DFT results

Formula  Space group  Case  Theory  Remark  Result
Cu$_{2}$GeSTeSe  #4  -  DFT-PBEsol  -  V/N 21.6 Å3/atom
LaRu$_{2}$GeP  #107  -  SCAN  -  V/N 17.7 Å3/atom
MgZrN2  I41/amd  -3% biaxial strain in the (001) plane  DFT-r2SCAN  -  lattice parameter a 4.323 angstrom; lattice constant c 9.492 angstrom; calculated density 5.375 g cm⁻³; mean NN distance 2.165 angstrom; minimum first-shell distance around N 2.165 angstrom; largest N–ligand distance in the first coordination shell 2.503 angstrom
ZnMoPt$_{6}$  #123  on the lattice of MgMoPt6  DFT-PBEsol  -  electron-phonon resistivity at 300 K 28.8 micro-ohm cm
K$_{3}$Pr$_{2}$YS$_{6}$  #12  -  DFT-HSE06  -  direction-averaged hole mass m$_{h}$ (harmonic mean) 0.612 m_0; maximum spin magnetic moment on a single atom 1.974 Bohr magnetons
AgInGeSe$_{4}$  #82  +1.5% uniaxial strain along [001], other dimensions held  r²SCAN+D3(BJ)  -  strain-induced change in total energy 0.896 meV/atom; tension-positive uniaxial stress 0.730 GPa
Hf2CuPd  Fm-3m  -  DFT-PBEsol  -  V/N 17.1 Å3/atom
Rb$_{3}$ScCl$_{6}$  #148  -  DFT-r2SCAN  -  computed band gap 4.64 eV
CsLiPdF$_{6}$  #149  -  DFT-PBEsol  -  C$_{33}$ 48.24 GPa; C$_{44}$ 11.63 GPa; Poisson's ratio (Hill) 0.312; v$_{L}$ (polycrystal) 3.215 km s⁻¹; speed of sound (shear waves, polycrystal) 1.680 km s⁻¹; elastic Debye temperature θ$_{D}$ 215.6 K
Pt$_{4}$Au  #12  -  DFT-HSE06  without LO-TO splitting  highest Γ-point phonon frequency 178 cm^-1
Y$_{2}$PdGe  #38  -  vdW-DF  -  electronic DOS in a window of about ±0.2 eV centered on the Fermi energy 0.474 states/eV per atom; mean Fermi speed 3.529 10⁵ m/s
TaRuNiCu  #119  -  MACE-MPA-0 (machine-learned potential)  -  C$_{44}$ 118.5 GPa; Poisson's ratio (Hill) 0.339; v$_{L}$ (polycrystal) 5.347 km s⁻¹; speed of sound (shear waves, polycrystal) 2.641 km s⁻¹; elastic Debye temperature θ$_{D}$ 369.0 K